{"compound": "bare Mo(110)", "system": "reaction AlEt3 → C6H14Al* + H* (by C-H scission; AlEt3 = triethylaluminium) at a full inhibitor layer of butanethiol (bound by BuSH → C4H9S* + ½ H2; 5.9 per nm²), 1.54 nm² cell, gas at 10 Pa", "method": "transition-state theory on rev-vdW-DF2//r2SCAN+rVV10", "remark": "not checked against measurements; a structure isn't fully relaxed; from a constrained structure, not a true saddle; the final products' energy is unknown; the inhibitors move aside, over an unknown barrier; with estimated vibrations", "lg(r_net / s⁻¹) per site, competing pathways excluded, T = 150 °C": -34.5, "lg(r_net / s⁻¹) per site, competing pathways excluded, T = 250 °C": -28.5, "lg(r_net / s⁻¹) per site, competing pathways excluded, T = 350 °C": -24.3}
{"compound": "the gas-phase oxidative addition MoCp(CO)(NO) + Si2H6 → Mo(SiH3)2Cp(CO)(NO)", "method": "ωB97M-V//ωB97X-D3(BJ) (ωB97X-V for some structures)", "remark": "this method missed its lab check on transition metals' reaction enthalpies", "enthalpy of reaction at 298 K [kJ mol⁻¹]": -183.0, "ΔG_rxn (100 °C, 1 bar) [kJ mol⁻¹]": -114.4, "ΔG_rxn (200 °C, 1 bar) [kJ mol⁻¹]": -95.8, "ΔG_rxn (300 °C, 1 bar) [kJ mol⁻¹]": -77.3, "ΔG_rxn (400 °C, 1 bar) [kJ mol⁻¹]": -58.9}
{"compound": "Si4O5N2/Si(001) stack", "system": "O atom (bonded to 1 B at 1.37 Å and 1 Si at 1.68 Å with an angle of 150°; bonded to the added B; 0.7 Å into the amorphous Si4O5N2 from the interface) at a Si dangling bond (backed by two N and one O) with B in place of the Si (charge 0; 1.6 Å into the amorphous Si4O5N2 from the interface) in a stack", "method": "HSE06", "remark": "one small model of the interface", "O IAO charge (ground state) [e]": -0.64}
{"compound": "the transition state in the aqueous cleavage of the Si-H bond of SiH-H on an edge of a ten-atom cage cut from silicon and capped with H, as on a (100) face (a cluster model of silicon) by water", "system": "3 further explicit waters, in pure water, direct path with no adduct; at this point: Si-O forms, Si-H breaks and 4 H transfers", "method": "ωB97M-V/SMD//B3LYP-D4", "Si(central)–H(leaving) Wiberg index": 0.40, "IAO partial charge of the central Si [e]": 0.64, "IAO charge q(H) of the leaving atom [e]": -0.30, "WBI(Si–O, forming)": 0.63}
{"compound": "MeOH adsorbed on dried amorphous SiO2, with strained, exposed Si and 1.4 free OH per nm²", "system": "not dissociated, surface concentration 0.69E14 cm-2", "method": "RPBE-D3//r2SCAN+rVV10", "remark": "the same calculation in r2SCAN+rVV10 missed its lab check; one small patch, and a learned potential made the glass; the surface is metastable, as it has a lower form", "adsorption energy (negative if bound) [eV]": -1.03}
{"compound": "surface dissociation step CH2CHCHC* + * → CHCHCHC* + H* on N/Ti-terminated TiN(100)", "method": "harmonic transition-state theory on rev-vdW-DF2", "remark": "this method missed its lab check on barriers", "log10(kf/s⁻¹) at 200 °C": 0.4, "log10(kf/s⁻¹) at 300 °C": 2.5, "log10(kf/s⁻¹) at 400 °C": 4.0, "log10 kb (s⁻¹ per site, unit coverages) at 300 °C": 10.3}
{"compound": "4H-SiC", "space_group": "P63mc", "system": "Cd on Si's site, on the 2b site with 4 C neighbours at a mean 1.89 Å", "method": "r2SCAN with HSE06 band edges", "remark": "such peaks were too low in GaN", "emission peak energy for radiative hole capture in charge state -2 [eV]": 1.39}
{"compound": "fluorinated α-phase Al2O3(0001) with 10.2 F per square nanometre", "system": "reaction Al* + 3 F* + 3 HNMe2(g) → Al vacancy + Al(NMe2)3(g) + 3 HF(g) at a top Al atom (originally bonded to 3 F and 3 O), rebuilt surface, 1.37 nm² simulation cell", "method": "RPBE//r2SCAN+rVV10", "remark": "r2SCAN+rVV10 missed its lab check on which materials etch; the starting site has a lower form; the surface has many rebuilt forms, and lower ones may exist", "overall reaction energy per atom removed [eV]": 6.24}
{"compound": "gas-phase dissociation SiEt(OMe)⁺ → Si(OMe)⁺ + C2H5", "method": "ωB97M-V//ωB97X-D3(BJ)", "remark": "not checked against measurements", "dissociation energy at 0 K [eV]": 1.28}
{"compound": "a-Si3N4 with 4.3 NH2/nm² and 4.3 NH/nm²", "system": "reaction N-H* + Mo(cht)(CO)3 → N-Mo(CO)3(cht·H)* (Mo(cht)(CO)3 = tricarbonyl(cycloheptatriene)molybdenum), 1.16 nm² periodic slab model", "method": "r2SCAN+rVV10", "remark": "not checked against measurements; its edge-sharing tetrahedra may be unusually reactive; one patch of a glass that a learned potential made; the slab has a lower form", "reaction energy before product desorption, relative to the separated reactants [eV]": 0.34}
{"compound": "reaction Al(Me-amd)(C2H5)* → Al(Me-amd)* + C2H5* on Al-terminated θ-CuAl2(001)", "system": "Me-amd: N,N'-dimethylacetamidinate", "method": "rev-vdW-DF2", "remark": "this method missed its lab check", "barrier height from the adsorbed reactant to the transition state [eV]": 0.73}
{"compound": "Ru(0001) with 1 ML of H in fcc sites", "system": "Ta atom (in C10H31N5Ta, which has no bond to the surface; bonded to 5 N) of reacted Ta(NMe2)5 (turned into C10H31N5Ta (with H from the slab, with no bond to the surface)), areal coverage of 0.99 per square nanometer", "method": "RPBE ΔSCF on r2SCAN+rVV10 geometries", "remark": "not checked against measurements; other products may be lower; the hole is probably overscreened in this small cell; a charge-transfer final state, so the main line may lie higher; less sure for a transition metal in a compound", "core-level Ta 4f7/2 binding-energy shift (relative to Ta bonded to 5 N in gaseous Ta(NMe2)5, after adding the adsorbate-free surface's work function) [eV]": 0.64}
{"compound": "O vacancy near the interfaces of HfO2 over SiO2 on Si(110)", "system": "1.0 Å into the amorphous SiO2 from interface 2, the first interface of SiO2 with HfO2, at a site bonded to 2 Hf + 1 Si", "method": "TASK", "remark": "one site in one model; shallow levels aren't counted", "charge state of lowest formation energy over the whole Si band gap [e]": 0.00}
{"compound": "the gas-phase dissociative electron attachment e⁻ + CF3CF=CH2 → CF3CCH2 + F⁻", "system": "parent molecule: 2,3,3,3-tetrafluoropropene", "method": "ωB97M-V//ωB97X-D3(BJ)", "remark": "not checked against measurements", "thermochemical onset at 0 K [eV]": 2.00}
{"compound": "Si(111):H with one H per top Si", "system": "etch step (*Si)SiCl3 + HF(g) + H2O(g) → *SiH + H2O(g) + SiCl3F(g) (HF breaking the last Si-Si back bond, with H2O as the proton's relay), in-plane supercell area: 1.15 nm2", "method": "RPBE//r2SCAN+rVV10", "remark": "r2SCAN+rVV10 missed its lab check on barriers; a higher saddle may lie on the way; the saddle covers only a later part of the step; the saddle covers only part of the step", "reverse barrier height referenced to the adsorbed products [eV]": 3.03}
{"compound": "gaseous SeH(OEt)", "system": "name: ethoxohydridoselenium", "method": "ωB97M-V//ωB97X-D3(BJ)", "remark": "not checked against measurements; the ion is at best metastable", "adiabatic ionization energy [eV]": 8.53}
{"compound": "OH adsorbed on bare AlN(10-10)", "system": "coverage 1.08 per nm², intact", "method": "r2SCAN+rVV10", "E_def(surface) [eV]": 0.99, "distortion energy of the adsorbate, E_dist,ads [eV]": 0.01, "ΔE_int of the deformed adsorbate and slab [eV]": -4.53, "nonlocal correlation contribution to the adsorption energy (dispersion) [eV]": -0.07, "change in zero-point energy upon adsorption [eV]": 0.13, "maximum harmonic frequency of the adsorbate [cm^-1]": 3856}
{"compound": "In/Ta co-doped orthorhombic Pbcn ZrO2 with 12.5% In and 12.5% Ta on the cation sites", "system": "fully relaxed, single Zr24In4Ta4O64 SQS", "method": "r2SCAN", "remark": "not checked against measurements", "energy above the polar orthorhombic phase (Pca2_1) [meV per formula unit]": 16.2}
{"compound": "gaseous HfI⁻", "system": "triplet, anion of: hafnium monoiodide", "method": "ωB97M-V//ωB97X-D3(BJ)", "remark": "the singlet is spin-contaminated, so the true gap is probably about twice this", "singlet–triplet electronic energy gap (ES − ET) [eV]": 0.27}
{"compound": "gas-phase electron-impact dissociative ionization InOCl + e⁻ → InO⁺ (weakly bound complex) + Cl + 2e⁻", "method": "ωB97M-V//ωB97X-D3(BJ)", "remark": "not checked against measurements", "thermochemical onset at 0 K [eV]": 12.01}
{"compound": "amorphous In-Ga-Zn-O (In:Ga:Zn = 2:1:3)", "system": "O atom (bonded to 2 In, 1 Ga and 1 Zn; 3.10 Å from the defect) at an O vacancy holding one H (charge +1; as H on metal; the missing O was bonded to 2 In, 1 Ga and 1 Zn; nearest metals In at 2.1 Å, In at 2.3 Å, Ga at 2.3 Å, Zn at 3.0 Å and Zn at 3.4 Å)", "method": "HSE06 on r2SCAN geometries", "remark": "such values missed their lab check; a learned potential made the glass", "¹⁷O quadrupolar coupling constant C_Q [MHz]": -1.76}
{"compound": "P42/nmc Hf0.5Zr0.5O2 containing 6.25 cation% La, 3.12 cation% Ge and compensating vacancies on 1.56% of O sites", "system": "fully relaxed, single Zr15Hf14La2GeO63 SQS", "method": "r2SCAN+rVV10", "remark": "not checked against measurements", "mean electronic dielectric constant": 4.87}
{"compound": "amorphous In-Zn oxide (In:Zn = 1:3)", "system": "O atom (bonded to 4 Zn; 3.50 Å from the defect) at interstitial H (charge -1; as a hydroxyl; nearest metals Zn at 2.2 Å, Zn at 2.3 Å, Zn at 2.4 Å, Zn at 2.6 Å and In at 2.8 Å)", "method": "HSE06 on r2SCAN geometries", "remark": "such values missed their lab check; a learned potential made the glass; it may ionize in a larger cell; metals trap two of the electrons, and in HSE06 such forms are almost never as stable as charge +1", "¹⁷O quadrupolar coupling constant C_Q [MHz]": 5.22}
{"compound": "reaction of adsorbed Si3H8 with adsorbed Cl to form adsorbed SiH3SiH2SiH2 and adsorbed HCl on the Si-terminated (112) surface of MoSi2 in the tetragonal structure", "method": "rev-vdW-DF2", "breaking Si-H bond distance at the TS [angstrom]": 1.80, "length of the forming H-Cl bond in the transition state [angstrom]": 1.70, "imaginary frequency of the transition state (magnitude, rigid slab) [cm^-1]": 821, "net adsorbate charge at the transition state from Bader analysis [e]": -0.40, "zero-point energy correction to the forward activation energy [eV]": -0.11}